Simulation summary

crystal & space group & method & states at the Fermi level [per eV per atom] \\
\hline
ScRuP & P-62m & DFT-r2SCAN & 0.30 \\